Computed values

According to r2SCAN, N solute at the (10-11)[1-210] STGB in hcp Ru (interstitial, 7.6 solute atoms per nm²) has a d$_{min}$(N-Ru) of 1.93 Å, a Bader-analysis charge state of the nitrogen solute (negative = electrons gained) of -1.03 e and an increase in normal expansion over the pure, solute-free grain boundary of 0.44 Å.